DD-RSH-CAM predicts that trithiazyl trifluoride in R-3, #148 has a calculated energy band gap of 8.18 eV.
r²SCAN+rVV10 gives Na2PtSb2 in Cmmm a volume per atom of 26.4 Å³/atom.
As measured, Ti (P63/mmc) has a work function of 4.09 eV (thermionic emission). r2SCAN gives the (10-13) hexagonal close-packed titanium surface a work function of 3.51 eV.
r2SCAN gives the (310) surface of Lu2Au2Sn in P4/mbm a work function of 4.04 eV.
r²SCANh gives copper metavanadate in P-1, #2 a volume per atom of 12.3 Å³/atom.
r2SCAN predicts that Pt8Ge in I4/mmm, #139 has a density ρ of 19.82 g/cc, an energy relative to competing phases of 52 meV per atom, an E_coh per atom of 5.57 eV atom⁻¹ and a total DOS at the Fermi energy of 1.11 per eV per atom.
a hydrogen-like model (on r²SCAN+rVV10's band mass) gives an Al interstitial defect (Al(i)) in ZnHg2Se3 in Cc, #9 (remark: a hydrogen-like estimate) a donor ionization energy of 0.00 eV and a deepest defect transition level, from the nearer of the VBM and CBM of 0.02 eV.
r²SCAN+U gives Li2Mn2(PO4)3 in P21/c a volume per atom of 11.0 Å³/atom.
r2SCAN gives the (110) anti-rutile dititanium nitride surface an adsorption energy of intact H2 (r²SCAN) of -0.59 eV.
r²SCAN+rVV10 gives carbon ditelluride in I-42d, #122 (no spin) a density ρ of 6.00 g/cc, an E_coh per atom of 3.28 eV atom⁻¹ and a total DOS at the Fermi energy of 0.062 per eV per atom.
r²SCAN+U+rVV10 gives VPtO4 in I41md, #109 a density ρ of 8.34 g/cc and an energy relative to competing phases of -24 meV per atom.
r²SCAN+rVV10 predicts that the (111) SnZnCu2TeSe3 surface in P1, #1 (remark: may be polar) has a surface energy σ of 0.58 J/m2.
r2SCAN predicts that the (311) surface of MgZrGa2 in P4/mmm has a surface energy σ of 1.33 J/m2.
r2SCAN gives ScMoO4 in C2/m an E_form of -2.81 eV atom⁻¹.
r2SCAN predicts that the (10-12) SnPdLa surface in P63/mmc, #194 has a work function of 3.32 eV.
r2SCAN gives Ca2MgAg3 in P63/mmc a volume per atom of 22.8 Å³/atom.
r²SCAN+rVV10 predicts that a neutral Se vacancy defect (VSe) in Zn3CdSe4 in P-43m, #215 has a net moment change per monovacancy (ΔM_vac) of 0.00 Bohr magnetons.
r2SCAN predicts that the (11-21) Mg16Sr3 surface in P63/mmc, #194 has a surface energy σ of 0.75 J/m2.
r2SCAN predicts that Ni2Co3Y in P6/mmm, #191 has a volume per atom of 13.6 Å³/atom.
r2SCAN predicts that the (10-11) Chevrel-type Mo6CdSe8 surface (remark: on (10−11), C next to Cd, O to Mo) has a dissociation barrier of adsorbed CO2 (r2SCAN) of 1.97 eV, a dissociative adsorption barrier of gas-phase CO2 (r2SCAN) of 1.608 eV and a r2SCAN saddle-point energy for CO2 dissociation of 1.61 eV.
r2SCAN gives the (112) surface of BaMg2F6 in P4/mmm a surface energy σ of 0.61 J/m2.
r2SCAN gives TiNi2Si in Pnma, #62 a net magnetization of 0.00 μB/atom.
HSE06 with spin-orbit coupling predicts that AlInCu2Se2S2 in P1, #1 has a calculated energy band gap of 1.77 eV.
r²SCAN+rVV10 gives Cd7HfSb16 in I222, #23 a volume per atom of 30.8 Å³/atom.